formula & space group & case & method & remark & static relative permittivity & measured \\
\hline
CaB2ZrS3O3 & P1 & - & PBEsol & - & 11.6 & - \\
LaAuS$_{3}$ & No. 11 & - & r²SCAN & - & 12.6 & - \\
SrOF & C2/m & on the lattice of CaOF & PBEsol & - & 5.9 & - \\
KIn2TaSe4 & I-42m & - & r2SCAN+D3(BJ) & - & 24.7 & - \\
wurtz-stannite Cu$_{2}$CdSiS$_{4}$ & - & +1.5% [010] uniaxial strain, lateral dimensions fixed & r²SCAN & - & 9.3 & - \\
KLuO2 & P63/mmc & on the lattice of KYO2 & PBEsol & - & 16.2 & - \\
AuPbAsO4 & P-1 & - & r²SCAN & - & 12.8 & - \\
HgZn$_{5}$Se$_{6}$ & No. 21 & - & PBEsol & doubtful & 12.2 & - \\
Hf$_{3}$PbO$_{8}$ & No. 215 & - & r²SCAN & - & 33.1 & - \\
LiMg$_{2}$AlTe$_{4}$ & No. 121 & at 1.5 GPa & PBEsol & - & 8.0 & - \\
Al$_{4}$NP$_{2}$As & No. 115 & lattice parameters set to Ga$_{4}$NP$_{2}$As values & PBEsol & doubtful & 13.4 & - \\
Rb$_{2}$PdAsP & No. 11 & (001) biaxial strain, ε = -1.2% & r²SCAN & doubtful & 10.8 & - \\
RbKLiTiOF$_{5}$ & No. 44 & - & PBEsol & - & 11.7 & - \\
Al6As5Sb & P3m1 & - & PBEsol & doubtful & 12.0 & - \\
CaIn$_{2}$O$_{4}$ & No. 227 & - & PBEsol & - & 9.9 & - \\
double perovskite Ba$_{2}$ScSbO$_{6}$ & - & (001) biaxial strain, ε = +1.5% & r²SCAN & - & 22.6 & unstrained Ba2ScSbO6 (tetragonal): static permittivity 24.3 (at 1 MHz) \\
CdInGaSe$_{2}$Te$_{2}$ & No. 5 & at 4 GPa & r2SCAN+D4 & - & 10.8 & - \\
ZrTiS$_{4}$Br$_{4}$ & No. 5 & - & r2SCAN+D3(BJ)-ATM & doubtful & 7.4 & - \\
zinc-blende BAs & - & at 6 GPa & r2SCAN+D4 & - & 9.3 & - \\
In$_{2}$Ga$_{4}$AlP$_{7}$ & No. 44 & under uniaxial strain of +2% in the [100] direction & r²SCAN & - & 11.7 & - \\
CsKPb$_{2}$O$_{3}$ & No. 5 & - & r²SCAN & - & 9.6 & - \\
ordered In$_{0.2}$Al$_{0.8}$P & No. 44 & shear strain of +2.25% between the [100] and [001] directions & PBEsol & - & 11.1 & - \\
CsRbAuAs & No. 40 & - & PBEsol & doubtful & 13.5 & - \\
TiO$_{2}$-B & - & shear strain of +2.25% between the [001] and [010] directions & r²SCAN & - & 29.9 & unstrained TiO2 (phase not stated): static permittivity 104 (ceramic, 298 K, at 100 MHz) \\